Compound & Case & Method & Remark & Result \\
\hline
adlayer of Cp on Si/Ti-terminated C54-TiSi2(131) (axes a < b < c) & simulation cell of 1.11 nm² in the surface plane & rev-vdW-DF2 & not checked against measurements & average formation energy per adsorbate at a coverage of 0.9 nm⁻², relative to gas-phase CH$_{4}$ and H$_{2}$ 3.81 eV; average formation energy per adsorbate at a coverage of 1.8 nm⁻², relative to gas-phase CH$_{4}$ and H$_{2}$ 3.90 eV; average formation energy per adsorbate at a coverage of 2.7 nm⁻², relative to gas-phase CH$_{4}$ and H$_{2}$ 4.39 eV; average formation energy per adsorbate at a coverage of 3.6 nm⁻², relative to gas-phase CH$_{4}$ and H$_{2}$ 4.72 eV \\
CH$_{3}$O(ads) on NiSi(111), mixed Ni–Si termination & simulation cell of 1.16 nm² in the surface plane & optB88-vdW//rev-vdW-DF2 & not checked against measurements; the surface itself rearranges; at best metastable in rev-vdW-DF2; may be far too high, as forms that rebuild the surface were set aside & ΔE$_{f}$ per adsorbate at θ = 12.1 nm⁻² (ref. CH$_{4}$(g), H$_{2}$O(g), H$_{2}$(g)) 0.74 eV \\
Co/Co(0001) & simulation cell of 0.85 nm² in the surface plane & RPBE//rev-vdW-DF2 & not checked against measurements; lies above a mixture of thinner and denser layers in rev-vdW-DF2 & ΔE$_{f}$ per adsorbate at 4.7 nm^-2 vs. Co(s), mean 0.67 eV; ΔE$_{f}$ per adsorbate at 7.1 nm^-2 vs. Co(s), mean 0.55 eV; ΔE$_{f}$ per adsorbate at 9.4 nm^-2 vs. Co(s), mean 0.43 eV; ΔE$_{f}$ per adsorbate at 11.8 nm^-2 vs. Co(s), mean 0.37 eV; ΔE$_{f}$ per adsorbate at 14.1 nm^-2 vs. Co(s), mean 0.26 eV; ΔE$_{f}$ per adsorbate at 16.5 nm^-2 vs. Co(s), mean 0.17 eV \\
CN adsorbed on Si-terminated tetragonal MoSi$_{2}$(112) & simulation cell of 1.24 nm² in the surface plane & optB88-vdW//rev-vdW-DF2 & not checked against measurements; the surface itself rearranges; at best metastable in rev-vdW-DF2; lies above a mixture of thinner and denser layers in rev-vdW-DF2 & ΔE$_{f}$ per adsorbate at θ = 6.5 nm⁻² (ref. CH$_{4}$(g), NH$_{3}$(g), H$_{2}$(g)) 2.56 eV \\